First-principles data

| Crystal | Case | Functional | Remark | Result |
|---|---|---|---|---|
| chlorine–cobalt neutral-atom pair in isolation | lowest electronic state found, spin-unrestricted | scalar-relativistic Hartree-Fock | unlike r2SCAN's | net number of unpaired spins at a separation of 1.5 Å 4; net number of unpaired spins at a separation of 1.6 Å 4; net number of unpaired spins at a separation of 1.8 Å 4 |
| helium–cesium neutral-atom pair in isolation | lowest electronic state found, relative to the separate atoms | scalar-relativistic Hartree-Fock | not checked against measurements | E_int at R = 2.4 Å 0.480 eV; E_int at R = 2.6 Å 0.289 eV; E_int at R = 2.8 Å 0.190 eV; E_int at R = 3 Å 0.136 eV; E_int at R = 3.25 Å 0.098 eV; E_int at R = 3.5 Å 0.075 eV |